compound & space group & system & theory & remark & total spin moment per cell [μB] & maximum atom-resolved spin moment [μB] \\
\hline
Ca1 O5 V2 & Pmmn & iron incorporated on the vanadium sublattice ($\mathrm{Fe_{V}}$), sublattice concentration 1/8 & PBEsol & not the ground state & 9 & 3.417 \\
S2 Se4 Sn2 Ti1 & P$\bar{3}$m1 & scandium incorporated on the titanium sublattice (ScTi), sublattice concentration 1/4 & HSE06+D3(BJ) & doubtful & 0.000 & 0.000 \\